Computed values

At the r²SCAN level, a (110) thin film of Au5LaY4 (about 10 Å thick, with Ni for the outermost Au) (remark: doubtful) shows a density of states within about 0.2 eV of the Fermi energy of 0.629 states/eV per atom.
According to GGA-PBEsol, CoRuTa(10-10) surface (P63/mmc) (3.6 Å film) has an average nearest-neighbor distance ⟨d_NN⟩ of 2.326 Å, a vertical distance between the film's topmost and bottommost nuclei of 2.398 Å and a separation of the closest pair of atoms of 2.175 Å.
According to vdW-DF-cx, the (11-20) surface of Ti2CSb (R-3m) (9.6 Å film) (remark: doubtful: it includes the strain energy of another functional's geometry) has a surface energy σ of 2.02 J/m².
According to GGA-PBEsol, N substituting for B in YB6 (Pm-3m) (1 in 48) has a density of states within about 0.4 eV of the Fermi energy of 0.139 states/eV per atom.
According to HSE06, S2Sc3Se(100) surface (Immm) (5.5 Å film) (remark: doubtful: it includes the strain energy of another functional's geometry) has a surface energy σ of 0.93 J/m².
At the GLLB-SC level, Ga2SeSTe (Cc) shows an average electron effective mass of 0.42 m_0.
At the r2SCAN+SOC level, C2Nb3Sn2Ti (P3m1) shows a density of states within about 0.4 eV of the Fermi energy of 0.506 states/eV per atom.
According to GGA-PBEsol, Y8CN3 (R-3m) has a density of states within about 0.4 eV of the Fermi energy of 0.807 states/eV per atom.
At the SevenNet-0 (machine-learned potential) level, double perovskite Ca2CoO6Te shows a modulus of rigidity (Hill average) of 48.94 GPa, a VRH Young's modulus of 129.9 GPa, a Hill-averaged Poisson ratio of 0.327, a longitudinal sound velocity v_l (polycrystalline) of 6.207 km/s, a polycrystalline transverse sound velocity of 3.144 km/s and a Debye temperature (elastic) of 456.2 K.
According to r²SCAN, Ag_Ru in Al4Ni2RhRu (P4/mmm) (1 in 4) has a density of states within about 0.4 eV of the Fermi energy of 0.431 states/eV per atom.
At the r²SCAN level, AsHfRh(10-10) surface (P-62m) (17.2 Å film) shows a surface energy σ of 1.95 J/m².
At the r2SCAN+SOC level, Zn_Al in AlTi3 (I4/mmm) (1 in 9) shows a density of states within about 0.4 eV of the Fermi energy of 0.992 states/eV per atom.
According to HSE03, a (110) thin film of SeSn (about 8 Å thick, with S for the outermost Se) has a conduction band minimum below the vacuum level of 3.70 eV.
At the r²SCAN level, neutral O_i in Heusler Au2InZr (Fm-3m) (32-atom cell) shows a density of states within about 0.4 eV of the Fermi energy of 0.358 states/eV per atom.
According to GGA-PBEsol, Cr2CuC (Pmmn) has a maximum phonon frequency at Γ (simulation cell) of 731.7 cm⁻¹.
According to r2SCAN+D3(BJ), a freestanding sheet of MoS3SeW (Cm) (5 layers) has a cleaving energy of 0.50 J/m².